Relaxed structures from a DFT study of Sn on Ga's site at the Ga core of the perfect 60° dislocation in GaAs (F-43m)

They can include metastable forms and reference structures, such as a clean host or a free molecule. Learned potentials proposed many of the starting structures, and made any amorphous part.

The defect in the dipole's cell (As288Ga287Sn, charge +1), relaxed in r2SCAN:
576
Lattice="18.9511 -19.7375 -0.8986 22.6495 19.7375 0.508 0 0 16.0337" pbc="T T T"
As 24.801 -0.44 -0.235
As 23.01 -3.712 0.013
Ga 18.334 -2.879 -0.002
Ga 25.313 -2.877 0.01
Ga 23.179 -6.176 0.142
As 16.099 -3.753 0.086
As 20.651 -16.86 0.21
Ga 23.032 -16.026 0.207
As 23.192 -13.56 0.236
As 25.607 -10.278 0.231
Ga 20.931 -9.453 0.223
As 20.874 -6.992 0.164
As 27.954 -6.928 0.207
Ga 16.27 -6.192 0.223
As 30.328 -3.445 0.191
Ga 16.145 -16.025 0.267
As 16.284 -13.574 0.326
Ga 25.556 -12.77 0.252
Ga 18.589 -12.736 0.266
As 18.627 -10.282 0.267
Ga 27.952 -9.449 0.271
Ga 30.296 -6.01 0.275
Ga 14.076 -9.473 0.386
As 14.013 -7.054 0.391
Ga 11.644 -3.019 0.418
As 11.137 -0.644 0.386
As 11.79 -10.279 0.511
Ga 32.861 -2.771 0.503
Ga 9.474 -6.368 0.622
As 7.161 -7.049 0.726
As 9.469 -3.987 0.746
As 40.432 -0.437 0.665
As 33.524 -0.335 0.711
Ga 35.955 0.461 0.693
As 36.478 2.88 0.834
Ga 5.169 -2.858 0.877
Ga 1.206 0.443 1.049
Ga 32.165 3.998 0.985
Ga 34.458 7.057 0.958
As 5.71 -0.442 1.074
Ga 8.136 0.328 1.068
As 8.824 2.741 1.139
As 29.892 3.214 1.133
As 32.141 6.38 1.058
Ga 27.554 7.081 1.232
Ga 29.814 10.284 1.163
Ga 11.357 3.446 1.265
As 11.315 5.998 1.25
Ga 13.649 6.918 1.326
As 13.656 9.441 1.276
As 27.521 9.498 1.254
Ga 15.999 10.267 1.349
Ga 25.33 13.588 1.34
Ga 25.429 3.752 1.407
As 18.402 6.152 1.406
As 25.308 6.193 1.351
Ga 20.705 6.984 1.401
As 20.666 9.444 1.376
Ga 22.969 10.283 1.35
As 23.025 12.738 1.381
As 16.062 12.758 1.355
Ga 18.422 13.554 1.399
As 25.502 16.039 1.421
As 14.443 -0.545 1.543
As 16.249 2.833 1.461
As 23.201 2.862 1.499
Ga 18.548 3.687 1.489
As 18.621 16.02 1.461
Ga 20.998 16.864 1.468
As 21.356 -0.442 1.749
Ga 16.67 0.385 1.667
Ga 23.606 0.426 1.729
As 28.161 -0.416 1.761
As 19.517 -3.717 2.025
Ga 21.791 -2.882 1.987
As 26.59 -3.671 2.066
Ga 14.931 -2.929 2.072
Ga 28.943 -2.828 2.136
Ga 19.548 -16.02 2.223
Ga 22.045 -12.735 2.241
As 22.094 -10.27 2.23
Ga 24.424 -9.46 2.226
As 17.422 -7.011 2.228
As 24.384 -6.983 2.163
Ga 19.7 -6.17 2.16
Ga 26.711 -6.155 2.189
Sn 30.294 0.901 2.185
As 17.21 -16.88 2.26
As 19.715 -13.562 2.263
Ga 15.198 -12.717 2.346
As 29.117 -10.323 2.295
Ga 17.49 -9.455 2.277
As 31.474 -6.894 2.31
As 15.205 -10.287 2.376
Ga 12.872 -6.262 2.413
As 12.749 -3.851 2.401
Ga 10.643 -9.515 2.539
Ga 33.851 -6.133 2.456
As 34.016 -3.644 2.509
As 10.614 -7.119 2.599
Ga 36.457 -2.865 2.572
As 36.979 -0.433 2.693
Ga 39.367 0.426 2.679
Ga 6.072 -6.207 2.754
Ga 8.459 -3.096 2.793
Ga 32.864 0.76 2.808
As 6.157 -3.777 2.856
Ga 35.508 3.815 2.861
As 35.553 6.23 2.944
As 2.273 -0.416 3.047
As 33.2 3.141 2.974
As 9.048 -0.73 3.095
Ga 4.653 0.435 3.077
As 5.208 2.862 3.107
Ga 7.656 3.617 3.138
Ga 31.001 7.127 3.089
As 30.967 9.525 3.146
Ga 28.727 3.948 3.185
As 7.761 6.109 3.162
As 28.714 6.344 3.229
Ga 10.139 6.884 3.234
As 12.666 2.703 3.307
As 24.109 9.459 3.347
Ga 12.486 10.31 3.26
Ga 26.39 10.307 3.276
As 26.424 12.741 3.328
Ga 13.144 0.232 3.425
As 26.585 2.917 3.419
Ga 14.985 3.634 3.422
As 14.876 6.12 3.354
As 21.878 6.161 3.41
Ga 17.202 6.965 3.397
Ga 24.153 7.012 3.36
As 17.177 9.443 3.362
Ga 19.505 10.263 3.38
As 19.569 12.729 3.4
Ga 21.899 13.564 3.395
Ga 24.433 16.889 3.441
As 19.759 2.858 3.518
Ga 22.03 3.706 3.49
As 22.096 16.022 3.462
As 17.894 -0.447 3.719
Ga 20.151 0.411 3.712
As 24.799 -0.44 3.783
Ga 27.007 0.505 3.762
As 23.01 -3.711 4.022
Ga 18.333 -2.88 4.007
Ga 25.314 -2.878 4.03
As 16.098 -3.754 4.095
As 20.651 -16.86 4.22
Ga 23.032 -16.026 4.216
As 23.193 -13.56 4.245
As 25.607 -10.278 4.24
Ga 20.931 -9.453 4.232
As 20.873 -6.992 4.173
As 27.955 -6.928 4.218
Ga 16.268 -6.194 4.232
Ga 23.179 -6.176 4.152
As 30.332 -3.446 4.211
Ga 16.141 -16.028 4.279
As 16.284 -13.576 4.337
Ga 25.556 -12.77 4.261
Ga 18.589 -12.737 4.275
As 18.627 -10.283 4.276
Ga 27.952 -9.449 4.281
Ga 30.297 -6.01 4.286
Ga 14.072 -9.477 4.396
As 14.012 -7.057 4.399
Ga 11.643 -3.018 4.426
As 11.136 -0.644 4.394
As 11.786 -10.286 4.52
Ga 32.875 -2.765 4.507
Ga 9.474 -6.368 4.631
As 7.161 -7.048 4.734
As 40.433 -0.437 4.675
Ga 35.964 0.449 4.727
As 9.469 -3.987 4.755
As 33.551 -0.348 4.802
Ga 5.169 -2.858 4.886
As 36.475 2.875 4.851
Ga 32.138 3.975 5.028
Ga 34.451 7.048 4.972
As 5.709 -0.442 5.083
Ga 8.136 0.328 5.077
Ga 1.206 0.443 5.057
As 8.824 2.741 5.147
As 29.915 3.074 5.119
As 32.134 6.36 5.066
Ga 29.813 10.284 5.173
Ga 11.356 3.446 5.273
As 11.315 5.998 5.259
Ga 13.649 6.918 5.335
Ga 27.552 7.087 5.256
As 13.656 9.441 5.285
As 27.52 9.503 5.268
Ga 25.329 13.588 5.349
Ga 25.431 3.75 5.423
As 18.401 6.152 5.415
As 25.308 6.192 5.36
Ga 20.705 6.984 5.41
As 20.666 9.444 5.385
Ga 15.999 10.267 5.358
Ga 22.969 10.283 5.359
As 23.025 12.738 5.39
As 16.062 12.757 5.365
Ga 18.422 13.554 5.407
As 25.501 16.039 5.43
As 16.249 2.833 5.469
As 23.201 2.86 5.509
Ga 18.548 3.686 5.498
As 18.621 16.02 5.47
Ga 20.998 16.865 5.476
As 14.443 -0.546 5.551
Ga 16.67 0.385 5.676
Ga 23.603 0.422 5.747
As 21.353 -0.443 5.759
As 28.269 -0.361 5.793
As 19.516 -3.718 6.034
Ga 21.79 -2.884 5.997
As 26.598 -3.662 6.076
Ga 14.931 -2.93 6.081
Ga 28.94 -2.784 6.142
Ga 30.27 0.884 6.117
Ga 19.548 -16.02 6.232
As 22.095 -10.269 6.238
Ga 24.424 -9.457 6.234
As 17.421 -7.013 6.237
As 24.387 -6.98 6.172
Ga 19.698 -6.172 6.169
Ga 26.713 -6.145 6.198
As 17.21 -16.88 6.271
As 19.715 -13.563 6.272
Ga 22.045 -12.734 6.25
As 29.117 -10.323 6.304
Ga 17.487 -9.458 6.285
As 31.474 -6.893 6.321
Ga 15.189 -12.724 6.355
As 15.202 -10.292 6.384
Ga 12.87 -6.264 6.421
As 12.748 -3.852 6.409
Ga 10.64 -9.519 6.548
Ga 33.851 -6.13 6.466
As 34.014 -3.643 6.522
As 10.613 -7.122 6.607
Ga 36.455 -2.867 6.582
As 36.995 -0.439 6.716
Ga 39.374 0.424 6.694
Ga 6.072 -6.207 6.763
Ga 8.459 -3.096 6.801
Ga 32.585 0.746 6.816
As 6.156 -3.777 6.865
Ga 35.476 3.799 6.874
As 33.18 3.096 6.993
As 35.546 6.218 6.953
As 9.047 -0.729 7.103
As 2.273 -0.416 7.056
Ga 4.652 0.435 7.085
As 5.208 2.862 7.116
Ga 7.656 3.617 7.146
Ga 30.997 7.118 7.096
Ga 28.756 3.885 7.16
As 7.761 6.109 7.171
As 28.724 6.296 7.223
Ga 10.139 6.884 7.243
As 30.964 9.517 7.153
As 12.666 2.702 7.316
Ga 12.485 10.311 7.269
Ga 26.389 10.31 7.288
As 26.423 12.743 7.338
Ga 13.144 0.232 7.434
As 26.591 2.909 7.424
Ga 14.984 3.634 7.43
As 14.876 6.12 7.363
As 21.878 6.161 7.419
Ga 17.202 6.965 7.405
Ga 24.154 7.011 7.369
As 17.177 9.443 7.371
As 24.109 9.459 7.356
Ga 19.505 10.264 7.389
As 19.569 12.73 7.408
Ga 21.898 13.565 7.404
Ga 24.432 16.889 7.45
As 19.76 2.858 7.527
Ga 22.03 3.706 7.499
As 22.096 16.023 7.471
As 17.893 -0.447 7.728
Ga 20.15 0.411 7.722
Ga 27.028 0.495 7.742
As 24.813 -0.438 7.789
As 23.011 -3.712 8.03
Ga 18.333 -2.88 8.016
Ga 25.313 -2.875 8.035
As 16.098 -3.755 8.103
As 20.651 -16.86 8.229
Ga 23.032 -16.026 8.225
As 25.607 -10.277 8.249
Ga 20.93 -9.453 8.24
As 20.873 -6.993 8.181
As 27.956 -6.924 8.226
Ga 16.268 -6.194 8.241
Ga 23.179 -6.175 8.16
As 30.333 -3.438 8.212
Ga 16.132 -16.031 8.287
As 16.281 -13.579 8.344
As 23.193 -13.559 8.254
Ga 25.556 -12.769 8.269
Ga 18.586 -12.739 8.283
As 18.625 -10.284 8.284
Ga 27.952 -9.446 8.289
Ga 30.296 -5.999 8.293
Ga 14.072 -9.477 8.403
As 14.012 -7.057 8.408
Ga 11.643 -3.019 8.434
As 11.136 -0.645 8.402
As 11.787 -10.285 8.528
Ga 32.871 -2.742 8.517
Ga 9.473 -6.37 8.638
As 7.16 -7.05 8.742
As 40.435 -0.438 8.689
Ga 35.923 0.449 8.719
As 9.469 -3.988 8.763
As 33.51 -0.321 8.765
Ga 5.169 -2.857 8.894
As 36.468 2.871 8.856
Ga 32.138 3.977 9.028
Ga 34.448 7.049 8.979
As 5.709 -0.442 9.091
Ga 8.135 0.328 9.085
Ga 1.207 0.443 9.069
As 29.907 3.101 9.145
As 32.134 6.363 9.076
As 8.824 2.741 9.156
Ga 27.563 7.068 9.248
Ga 29.813 10.281 9.179
Ga 11.356 3.446 9.282
As 11.315 5.998 9.267
Ga 13.649 6.919 9.344
As 13.656 9.442 9.294
As 27.524 9.489 9.269
Ga 25.436 3.747 9.423
As 18.401 6.152 9.423
As 25.312 6.19 9.365
Ga 20.705 6.984 9.418
As 20.665 9.445 9.393
Ga 15.999 10.268 9.367
Ga 22.969 10.283 9.367
As 23.024 12.739 9.398
As 16.061 12.758 9.375
Ga 18.422 13.555 9.417
Ga 25.329 13.59 9.358
As 25.501 16.04 9.439
As 16.248 2.833 9.478
As 23.205 2.86 9.516
Ga 18.548 3.687 9.505
As 18.62 16.019 9.481
Ga 20.997 16.864 9.486
As 14.442 -0.546 9.56
Ga 16.669 0.385 9.684
Ga 23.609 0.422 9.748
As 21.357 -0.442 9.766
As 28.271 -0.36 9.79
As 19.517 -3.718 10.042
Ga 21.79 -2.883 10.004
As 26.6 -3.66 10.082
Ga 14.931 -2.93 10.089
Ga 28.941 -2.776 10.142
Ga 30.268 0.899 10.085
Ga 19.544 -16.021 10.24
As 22.094 -10.269 10.246
Ga 24.424 -9.457 10.243
As 17.421 -7.013 10.245
As 24.387 -6.98 10.18
Ga 19.698 -6.172 10.177
Ga 26.713 -6.142 10.205
As 17.206 -16.882 10.277
As 19.714 -13.563 10.28
Ga 22.044 -12.735 10.258
As 29.118 -10.322 10.312
Ga 17.486 -9.458 10.293
As 31.474 -6.889 10.327
Ga 15.187 -12.725 10.362
As 15.202 -10.292 10.392
Ga 12.871 -6.263 10.43
As 12.748 -3.852 10.418
Ga 33.85 -6.124 10.473
As 34.01 -3.637 10.528
Ga 10.641 -9.518 10.555
As 10.613 -7.121 10.615
Ga 36.449 -2.862 10.59
As 36.972 -0.432 10.712
Ga 39.358 0.424 10.698
Ga 6.072 -6.208 10.77
Ga 8.459 -3.096 10.809
Ga 32.57 0.733 10.807
As 6.157 -3.778 10.872
Ga 35.469 3.795 10.878
As 33.177 3.087 10.994
As 35.544 6.215 10.96
As 9.048 -0.73 11.111
As 2.275 -0.417 11.066
Ga 4.654 0.435 11.095
As 5.209 2.862 11.125
Ga 30.996 7.122 11.102
Ga 7.656 3.618 11.155
Ga 28.754 3.905 11.161
As 7.761 6.11 11.179
As 28.72 6.31 11.237
As 30.965 9.52 11.161
As 12.666 2.703 11.324
Ga 10.14 6.885 11.251
Ga 12.485 10.314 11.277
Ga 26.393 10.303 11.289
As 26.425 12.739 11.343
Ga 13.144 0.232 11.442
As 26.593 2.916 11.431
Ga 14.984 3.634 11.439
As 14.876 6.121 11.371
As 21.879 6.162 11.426
Ga 17.202 6.965 11.414
Ga 24.155 7.012 11.373
As 17.177 9.443 11.379
As 24.11 9.458 11.362
Ga 19.505 10.263 11.397
As 19.569 12.729 11.417
Ga 21.898 13.564 11.413
As 19.76 2.858 11.534
Ga 22.03 3.707 11.502
As 22.095 16.022 11.48
Ga 24.432 16.889 11.459
As 17.893 -0.447 11.735
Ga 20.149 0.411 11.726
Ga 27.031 0.5 11.731
As 24.816 -0.435 11.794
As 23.011 -3.711 12.038
Ga 18.333 -2.88 12.023
Ga 25.314 -2.873 12.038
As 16.098 -3.754 12.111
As 20.651 -16.86 12.235
Ga 23.032 -16.026 12.232
Ga 20.93 -9.453 12.248
As 20.874 -6.993 12.189
As 27.955 -6.924 12.233
Ga 16.268 -6.194 12.249
Ga 23.179 -6.175 12.167
As 30.331 -3.438 12.217
Ga 16.132 -16.03 12.294
As 23.193 -13.559 12.262
Ga 25.556 -12.769 12.277
Ga 18.586 -12.738 12.291
As 18.626 -10.284 12.292
As 25.607 -10.277 12.257
Ga 27.952 -9.446 12.297
Ga 30.295 -5.999 12.299
As 16.281 -13.578 12.352
Ga 14.072 -9.477 12.411
As 14.012 -7.056 12.416
Ga 11.643 -3.019 12.443
As 11.136 -0.644 12.41
As 11.787 -10.285 12.536
Ga 32.866 -2.742 12.523
Ga 9.474 -6.368 12.646
As 40.431 -0.437 12.691
Ga 35.914 0.452 12.723
As 7.161 -7.048 12.75
As 9.469 -3.987 12.771
As 33.498 -0.318 12.769
Ga 5.169 -2.858 12.902
As 36.467 2.872 12.862
Ga 32.141 3.979 13.022
Ga 34.45 7.05 12.984
As 5.711 -0.443 13.1
Ga 8.136 0.328 13.093
Ga 1.205 0.443 13.075
As 29.909 3.102 13.144
As 32.135 6.364 13.081
As 8.824 2.741 13.164
Ga 29.813 10.284 13.187
Ga 11.357 3.447 13.29
As 11.315 5.999 13.275
Ga 27.559 7.08 13.256
As 13.655 9.442 13.301
As 27.522 9.497 13.279
Ga 25.429 3.753 13.42
As 18.402 6.152 13.431
As 25.31 6.194 13.373
Ga 13.649 6.919 13.352
Ga 20.706 6.984 13.425
As 20.666 9.444 13.401
Ga 15.999 10.269 13.375
Ga 22.97 10.282 13.375
As 23.025 12.738 13.406
As 16.061 12.76 13.381
Ga 18.421 13.556 13.424
Ga 25.33 13.587 13.364
As 25.502 16.038 13.446
As 16.249 2.833 13.486
As 23.201 2.862 13.522
Ga 18.549 3.687 13.513
As 18.618 16.021 13.487
Ga 20.996 16.864 13.494
As 14.443 -0.545 13.568
Ga 16.67 0.385 13.692
Ga 23.603 0.423 13.747
As 21.353 -0.443 13.772
As 28.269 -0.362 13.788
Ga 21.79 -2.883 14.01
As 19.516 -3.718 14.05
As 26.598 -3.662 14.088
Ga 14.931 -2.929 14.097
Ga 28.939 -2.781 14.146
Ga 30.258 0.903 14.087
Ga 19.548 -16.02 14.247
As 24.387 -6.98 14.187
Ga 19.699 -6.172 14.185
Ga 26.713 -6.145 14.212
As 17.21 -16.88 14.283
As 19.715 -13.562 14.288
Ga 22.045 -12.734 14.266
As 22.095 -10.269 14.255
As 29.117 -10.323 14.319
Ga 17.488 -9.457 14.301
Ga 24.424 -9.457 14.25
As 17.421 -7.012 14.253
As 31.474 -6.891 14.333
Ga 15.19 -12.723 14.37
As 15.202 -10.291 14.4
Ga 12.871 -6.263 14.438
As 12.749 -3.851 14.426
Ga 33.85 -6.127 14.481
As 34.009 -3.638 14.533
Ga 10.641 -9.516 14.563
As 10.614 -7.12 14.623
Ga 36.45 -2.866 14.599
As 36.978 -0.434 14.709
Ga 39.365 0.425 14.704
Ga 6.073 -6.207 14.779
Ga 8.459 -3.096 14.818
Ga 32.563 0.746 14.807
As 6.157 -3.777 14.881
Ga 35.476 3.799 14.883
As 33.179 3.092 14.994
As 35.545 6.218 14.967
As 9.048 -0.729 15.12
As 2.273 -0.417 15.072
Ga 4.653 0.435 15.102
As 5.208 2.862 15.132
Ga 28.736 3.914 15.132
Ga 31 7.123 15.106
Ga 7.656 3.617 15.163
As 7.761 6.109 15.187
As 28.72 6.316 15.245
As 30.965 9.522 15.169
As 12.666 2.703 15.332
Ga 10.139 6.884 15.259
Ga 12.485 10.312 15.284
Ga 26.391 10.308 15.3
As 26.581 2.927 15.436
Ga 14.985 3.634 15.447
As 14.876 6.121 15.379
As 21.878 6.162 15.435
Ga 17.202 6.965 15.422
Ga 24.154 7.011 15.382
As 17.177 9.443 15.387
As 24.11 9.458 15.372
Ga 19.505 10.263 15.405
As 19.569 12.729 15.425
As 26.424 12.742 15.352
Ga 21.899 13.564 15.42
Ga 13.144 0.232 15.45
As 19.76 2.858 15.543
Ga 22.03 3.707 15.511
As 22.096 16.022 15.487
Ga 24.433 16.888 15.466
As 17.894 -0.446 15.744
Ga 20.151 0.412 15.736
Ga 27.001 0.516 15.697
